IrMnRh₄ in Cmmm / r2SCAN with spin–orbit coupling / m_orb(Ir) for M ∥ a 0.061 Bohr magnetons / m_orb(Ir) for M ∥ b 0.134 Bohr magnetons
YMnGa4 in Pmma / r2SCAN with spin–orbit coupling / Y orbital moment for magnetization along the c axis -0.004 Bohr magnetons / Mn orbital moment for magnetization along the c axis 0.024 Bohr magnetons / m_orb(Y) for M ∥ b -0.001 Bohr magnetons / m_orb(Mn) for M ∥ b 0.015 Bohr magnetons
BiF₆LiMn in P-31c / r2SCAN with spin–orbit coupling / Mn orbital moment for magnetization along the c axis 0.004 Bohr magnetons / m_orb(Mn) for M ∥ [1 −1 0] 0.003 Bohr magnetons
B₂Eu₂MgO₆ in C2/m / r2SCAN with spin–orbit coupling / m_orb(Eu) for M ∥ b -0.035 Bohr magnetons / m_orb(Eu) for M ∥ [1 0 −3] -0.020 Bohr magnetons
CoPdZr₂ in C2/m / r2SCAN with spin–orbit coupling / m_orb(Co) for M ∥ b 0.031 Bohr magnetons / m_orb(Co) for M ∥ [101] 0.041 Bohr magnetons
Mn2PdPt9 in P4/mmm / r2SCAN with spin–orbit coupling / Mn orbital moment for magnetization along the c axis 0.031 Bohr magnetons / m_orb(Mn) for M ∥ a 0.034 Bohr magnetons
Fe3InSnS2 in R-3m / r2SCAN with spin–orbit coupling / m_orb(S) for M ∥ a -0.002 Bohr magnetons
IrMn₂Si in F-43m / r2SCAN with spin–orbit coupling / m_orb(Si) for M ∥ [1 −1 1] -0.004 Bohr magnetons / m_orb(Ir) for M ∥ [110] 0.022 Bohr magnetons / m_orb(Si) for M ∥ [110] 0.000 Bohr magnetons
CMnY₂Zn in P4/mmm / r2SCAN with spin–orbit coupling / Mn orbital moment for magnetization along the c axis 0.006 Bohr magnetons / m_orb(Mn) for M ∥ a 0.004 Bohr magnetons
Cr₂NiTe₆ in P-31m / r2SCAN with spin–orbit coupling / Cr orbital moment for magnetization along the c axis 0.016 Bohr magnetons / Te orbital moment for magnetization along the c axis 0.010 Bohr magnetons / m_orb(Cr) for M ∥ [1 −1 0] 0.002 Bohr magnetons / m_orb(Te) for M ∥ [1 −1 0] 0.012 Bohr magnetons
CrSe₆Ti₂ in C2/m / r2SCAN with spin–orbit coupling / m_orb(Cr) for M ∥ b 0.005 Bohr magnetons / orbital moment per Cr atom for M ∥ [0.20 0 1] 0.007 Bohr magnetons
Co₄Fe₃Ti in Pmmm / r2SCAN with spin–orbit coupling / m_orb(Ti) for M ∥ a -0.018 Bohr magnetons / m_orb(Ti) for M ∥ b -0.015 Bohr magnetons